Calculated properties

With HSE06, we obtain for rhombohedral AgInS$_{2}$ (R$\bar{3}$m, #166) a magnetic moment per atom of 0.00 μB/atom. Calculations on orthorhombic Dy$_{2}$EuS$_{4}$ (Pnma, #62) with r²SCAN (remark: 4f moments left out) yield a magnetic moment per atom of 0.00 μB/atom. Calculations on CuNiO2 (C2) with r²SCAN+U yield a magnetic moment per atom of 0.00 μB/atom. Calculations on hexagonal AgAuLa (P$\bar{6}$2m, #189) with r²SCAN yield a magnetic moment per atom of 0.00 μB/atom. With r²SCAN+rVV10, we obtain for trigonal Al$_{2}$Ga$_{2}$S$_{3}$Se (P3m1, #156) a magnetic moment per atom of 0.00 μB/atom. With PBE, we obtain for CaAgAs (P4/nmm) a magnetic moment per atom of 0.00 μB/atom. Calculations on monoclinic CrO$_{6}$Rb$_{3}$Sc$_{2}$ (C2/m, #12) with PBEsol (remark: the magnetic order is undecided) yield a magnetic moment per atom of 0.25 μB/atom. Calculations on tetragonal GeK$_{2}$MgS$_{4}$ (I$\bar{4}$2m, #121) with r²SCAN+rVV10 yield a magnetic moment per atom of 0.00 μB/atom.